Calculated properties

We ran optB86b-vdW on r2SCAN geometries on K on W's site in W in Pm-3n (the lowest of the inequivalent sites) (remark: not checked against measurements) and found that its solution energy of K relative to bulk K is 7.53 eV.
We ran PBEsol on r2SCAN geometries on La on Zr's site in ZrN in Fm-3m (rich limits set by the pure elements or spontaneous vacancies, ignoring other compounds) (remark: not checked against measurements) and found that its solution energy of La under Zr-rich conditions, relative to bulk La is 1.73 eV and its solution energy of La under N-rich conditions, relative to bulk La is -1.24 eV.